DFT results

We ran rev-vdW-DF2 on Ru(C2H5)(CO) adsorbed on Ru(0001) (remark: some starts fell apart, so it may be short-lived) and found that its shortest adsorbate-surface Ru-Ru bond length is 2.41 angstrom, its nearest-neighbour C_ads–Ru_surf distance is 2.06 angstrom, its nearest-neighbour O_ads–Ru_surf distance is 2.32 angstrom, its d$_{max}$(Ru-C) within the adsorbate is 2.42 angstrom, its carbon–carbon bond length in the adsorbate is 1.50 angstrom and its r(Ru–H) within the adsorbate is 1.99 angstrom.